DFT results

## GaAs(110) surface with every top-layer Ga capped by one OH and every top-layer As capped by one H, reaction O-H* + SiMe3(NMe2) → O-SiMe3* + HNMe2 (first ligand exchange), 1.35 nm² cell
rev-vdW-DF2//r2SCAN+rVV10 results
remark: not checked against measurements
adsorption energy before reaction (negative if bound): -0.68 eV
reaction energy (from the separated reactants to the separated products): -0.90 eV
reaction energy (from the separated reactants to the adsorbed products, before desorption): -1.28 eV
desorption energy of the gaseous product: 0.38 eV